First-principles data

Nb4Pt (space group #69)
functional: PET-OMat-S (machine-learned potential)
lowest optical phonon at the zone centre (negative if imaginary): 45.38 cm⁻¹